{"compound": "alpha-nitrogen (N)", "system": "at 1.5 GPa", "method": "r2SCAN+D3(BJ)", "remark": "doubtful: the pseudopotential, basis or grid may have caused an error", "conduction-band effective mass [m₀]": 1.37}